DFT results

LDA predicts that Mg2PbZnSe4 in Pm (remark: doubtful) has a hole effective mass (harmonic mean over directions) of 0.409 mₑ.